r2SCAN meta-GGA run on rhombohedral LaAlO3, Va_{Al}-Va_{O} associate, in the q = -1 charge state finished: Bader charge on a single O atom at 3.3 Å from the defect centre = -1.57 e, average Bader charge of 2 La atoms 3.7 Å from the defect center = 2.14 e, Bader charge on a single Al atom at 3.9 Å from the defect centre = 2.51 e, Bader charge on a single Al atom at 4.0 Å from the defect centre = 2.51 e, Bader charge on a single Al atom at 4.8 Å from the defect centre = 2.51 e
binary-encounter-Bethe (BEB) theory on Hartree-Fock orbitals with an ωB97M-V threshold run on gaseous SnS, name: tin monosulfide (remark: not checked against measurements) finished: total ionization cross section at an incident electron energy of 70 eV = 8.78 Å², total ionization cross section at an incident electron energy of 100 eV = 7.86 Å², total ionization cross section at an incident electron energy of 200 eV = 5.55 Å², total ionization cross section at an incident electron energy of 500 eV = 2.98 Å², total ionization cross section at an incident electron energy of 1000 eV = 1.74 Å²